Calculations on tetragonal Ge1 Li2 O4 Sr1 (space group I-42m) with an optimally tuned hybrid (PBE-based, with a spin-orbit correction) yield an excess of the minimum direct energy gap over Eg as predicted by the optimally tuned hybrid of 0.03 eV. Calculations on tetragonal Ca1 O4 Se1 (space group I4_1/a) with an optimally tuned hybrid (PBE-based, with a spin-orbit correction) yield an excess of the minimum direct energy gap over Eg as predicted by the optimally tuned hybrid of 0.04 eV. Calculations on LiBeN (space group Pnma) with an optimally tuned hybrid (PBE-based) yield an excess of the minimum direct energy gap over Eg as predicted by the optimally tuned hybrid of 0.12 eV, a tuned amount of Fock exchange in the short range of 27.5 % and a spread of the Wannier function used for tuning of 1.37 Å². With an optimally tuned hybrid (PBE-based, with a spin-orbit correction), we obtain for monoclinic Ca1 F6 Li2 Sr1 (space group Cm) an excess of the minimum direct energy gap over Eg as predicted by the optimally tuned hybrid of 0.00 eV. With an optimally tuned hybrid (PBE-based, with a spin-orbit correction), we obtain for tetragonal Bi3 I1 O4 (space group P4/mmm) an excess of the minimum direct energy gap over Eg as predicted by the optimally tuned hybrid of 0.27 eV. Calculations on rhombohedral Na1 S2 Sc1 (space group R-3m) with an optimally tuned hybrid (PBE-based) yield an excess of the minimum direct energy gap over Eg as predicted by the optimally tuned hybrid of 0.99 eV, a tuned amount of Fock exchange in the short range of 31.7 % and a spread of the Wannier function used for tuning of 2.16 Å². With an optimally tuned hybrid (PBE-based, with a spin-orbit correction), we obtain for monoclinic Lu3 O12 Sc4 Tl1 (space group Pm) an excess of the minimum direct energy gap over Eg as predicted by the optimally tuned hybrid of 0.00 eV. With an optimally tuned hybrid (PBE-based, with a spin-orbit correction), we obtain for rhombohedral Li1 O3 Sb1 (space group R-3) an excess of the minimum direct energy gap over Eg as predicted by the optimally tuned hybrid of 0.23 eV. With an optimally tuned hybrid (PBE-based, with a spin-orbit correction), we obtain for cubic Cs1 I3 Mg1 (space group Pm-3m) an excess of the minimum direct energy gap over Eg as predicted by the optimally tuned hybrid of 0.28 eV. Calculations on monoclinic O3 Rb3 Y1 (space group C2/m) with an optimally tuned hybrid (PBE-based, with a spin-orbit correction) yield an excess of the minimum direct energy gap over Eg as predicted by the optimally tuned hybrid of 0.00 eV. Calculations on rhombohedral Au3 Cs3 Sb2 (space group R-3m) with an optimally tuned hybrid (PBE-based, with a spin-orbit correction) yield an excess of the minimum direct energy gap over Eg as predicted by the optimally tuned hybrid of 0.21 eV. Calculations on Cs3LuCl6 (space group I4/m) with an optimally tuned hybrid (PBE-based, with a spin-orbit correction) yield an excess of the minimum direct energy gap over Eg as predicted by the optimally tuned hybrid of 0.13 eV.